Simulation summary

We ran DFT (LDA) on Ba2NCl (R-3m) (remark: without LO-TO splitting) and found that its highest optical phonon frequency at Γ is 373 cm^-1.

We ran PET-OMat-S+D3(BJ) (machine-learned potential) on CuIn2SbSe2 (I-4m2) and found that its modulus of rigidity (Hill average) is 18.77 GPa, its Young's modulus (Voigt–Reuss–Hill average) is 50.17 GPa, its elastic stiffness constant C11 is 86.11 GPa, its elastic stiffness constant C12 is 30.26 GPa, its elastic stiffness constant C13 is 43.53 GPa and its elastic stiffness constant C33 is 56.76 GPa.

When cubic BaZrO3 (Pm-3m) (+4.5% shear strain between [110] and [001]) is calculated with DFT (PBEsol), the computed bandgap energy is 2.96 eV. In experiments on unstrained BaZrO3 (cubic perovskite, Pm-3m), the band gap is 5.3 eV.

When La2NiGa (Amm2) is calculated with PBEsol+DMFT, the largest long-lived d-shell local moment in the paramagnetic state is 0.061 μB, the highest instantaneous on-site magnetic moment of the d electrons is 1.016 μB and the quasiparticle mass enhancement 1/Z is 1.076.

We ran DFT (PBEsol) on CaCoMnGe2 (I-4m2) (+1.5% biaxial strain in the (001) plane) (remark: without LO-TO splitting) and found that its highest optical phonon frequency at Γ is 299 cm^-1.

We ran hybrid DFT (HSE06) on lead metavanadate (C222, no. 21) and found that its ρ is 4.912 g/cm³, its mean distance to the closest neighbouring atom is 1.757 Å, its unit-cell parameter a is 8.306 Å, its unit-cell edge length b is 12.73 Å, its unit-cell edge length c is 7.773 Å and its average bond length from Pb to its 8 closest atoms is 2.750 Å. In the lab, PbV2O6 (Pnma) shows a density of 5.88 g/cm³.

When NbTi2C2N (P3m1, no. 156) is calculated with DFT (PBEsol), the formation energy is -1.12 eV per atom.

We ran rVV10 on Hg4SiGe3Te4 (P3m1, no. 156) and found that its bulk elastic modulus is 22 GPa.

When K2Li2HfSe4 (C2/m, no. 12) is calculated with DFT (PBEsol), the lowest q = 0 optical phonon frequency ν_opt (minus sign if imaginary) is 55.09 cm^-1.

We ran GAM on Al4PAs2Sb (P-42m) and found that its bulk elastic modulus is 61 GPa.

We ran DFT (PBEsol) on CaIrO3-type magnesium metasilicate (+1.12% shear strain between [010] and [100]) and found that its computed bandgap energy is 4.95 eV. As measured, unstrained MgSiO3 (enstatite, Pbca) has a band gap of 8.8 eV (300 K, normal-incidence specular reflectance).

We ran rVV10 on Sn2AsPS6 (R3, no. 146) and found that its hole conductivity effective mass (directional harmonic mean) is 0.911 m₀, its modulus of rigidity (Hill average) is 6.43 GPa, its Young's modulus (Voigt–Reuss–Hill average) is 17.80 GPa, its maximum zone-centre phonon frequency ω_max of the modelled cell is 519.4 cm^-1 and its Poisson's ratio (Voigt–Reuss–Hill average) is 0.385.

We ran DFT (LDA) on BaAl (Imma, no. 74) and found that its V/N is 30.5 Å^3/atom.

We ran DFT (r2SCAN) on SiSSe (C2/m) and found that its computed lowest direct bandgap is 3.122 eV.

When BiSbO4 (Cmc21) is calculated with TASK, the electron band mass is 2.07 m₀.

We ran optB88-vdW on YAuCu (I4mm, no. 107) and found that its N(E) within ~0.2 eV of EF is 0.391 states/eV per atom and its Fermi-surface average of vF is 6.090 10⁵ m/s.

We ran AM05 on CoPt2 (C2/m, no. 12) and found that its computed bandgap energy is 0.00 eV.

When Ag5Sn (C2) is calculated with AM05, the V/N is 17.6 Å^3/atom.

When B2 FeV (-3% biaxial strain in the (001) plane) is calculated with hybrid DFT (HSE06) (remark: doubtful), the computed bandgap energy is 0.00 eV.

When TiZnAl (P-6m2) is calculated with DFT (PBEsol), the elastic stiffness constant C13 is 60.37 GPa, the elastic stiffness constant C33 is 213.6 GPa, the elastic stiffness constant C44 is 98.33 GPa, the directionally averaged bare plasma frequency is 3.275 eV, the in-plane Drude plasma frequency is 2.051 eV and the intraband plasma energy for polarisation parallel to the c axis is 4.875 eV.

When NbRuIrCo (Pmmm) is calculated with DFT (r2SCAN), the N(E) within ~0.2 eV of EF is 0.761 states/eV per atom, the Fermi-surface average of vF is 4.302 10⁵ m/s, the directionally averaged bare plasma frequency is 5.743 eV and the direction-averaged resistivity scaling figure of merit (ρ0λ) is 7.679 10⁻¹⁶ Ω m².

When KRbNa2S2 (P4mm, no. 99) is calculated with WC, the bulk elastic modulus is 25 GPa.

When sodium lanthanum titanate (R3, no. 146) is calculated with rev-vdW-DF2, the V/N is 11.6 Å^3/atom.

When MnHgS2 (P3m1, no. 156) is calculated with DFT (r2SCAN), the computed bandgap energy is 0.19 eV.